α-cristobalite SiO2(101) with 4.9 single silanols per nm², reaction O-Si(SiCl3)Cl2* + H2 → O-SiH(SiCl3)Cl* + HCl (co-reactant's ligand exchange; following O-H* + Si2Cl6 → O-Si(SiCl3)Cl2* + HCl; the grafted Si is bonded to one O of the surface; SiCl3 = trichlorosilyl), 1.63 nm² cell by r2SCAN+rVV10 => top of the slab's occupied states referenced to vacuum after the step once any gaseous product has left -7.43 eV, slab LUMO energy relative to vacuum after the reaction step (any gaseous product removed) -1.70 eV, Δμ⊥ per cell after the step vs. the surface before it (positive outward, any gas product removed) 0.04 e Å